Calculated properties

cubic ordered Cd<sub>0.75</sub>Hg<sub>0.25</sub>Se (No. 215) was studied in r2SCAN, where its volume equals 29.1 Å³ per atom.
Hg2Zn3S5 (R3m) was studied in Stillinger-Weber (force field), where its bulk modulus equals 87 GPa.
Within vdW-DF2, tetragonal BaRh<sub>2</sub>GeAs (No. 107) (+1.5% biaxial strain in the (001) plane) is found to have a calculated band gap of 0.00 eV.
Within HSE06, tetragonal TiNbRu<sub>2</sub> (No. 123) is found to have an elastic Debye temperature of 456.6 K.